First-principles data

## Sr3Al2Sn0.5Si1.5 in Immm, disordered solid solution
r²SCAN results
average volume per atom: 28.9 Å³/atom

## BiAsTe3 in R-3m, random alloy
r2SCAN+rVV10 results
average volume per atom: 32.3 Å³/atom